Simulation summary

A surface Al atom (bonded to 3 O, and to Cl of the adsorbate; 0.1 Å below the adsorbate-free surface's top heavy atom) beside reacted BCl3 (split into BCl2 (on Al and O) and Cl (on Al)) on bare, unpassivated amorphous Al2O3 (at a coverage of 0.90/nm²) was studied in PBEsol ΔSCF on r²SCAN+rVV10 geometries (remark: its lab check passed, but had no case like this; one small patch, and a learned potential made the glass; other products may be lower), where its binding energy offset of the aluminum 2p3/2 photoemission peak from the substrate's own peak equals 0.67 eV.
Within r²SCAN ΔSCF on r²SCAN+rVV10 geometries, a surface Al atom (bonded to 3 N, and to O of the adsorbate; 1.9 Å below the adsorbate-free surface's top heavy atom) beside reacted CO2 (turned into CH2NO2 (with NH2 from the slab, on Al)) on AlN(0001) with 0.75 ML NH2 and 0.25 ML NH3 together capping every top Al atom (at a coverage of 1.00/nm²) (remark: its lab check passed, but had no case like this; the slab has an unscreened polarization field; the slab's own field lowers the top's lines by roughly 0.55 eV against the substrate's; other products may be lower) is found to have a binding energy offset of the aluminum 2p3/2 photoemission peak from the substrate's own peak of 0.20 eV and an initial-state component of the Al 2p3/2 binding energy shift with respect to the substrate line of -0.01 eV.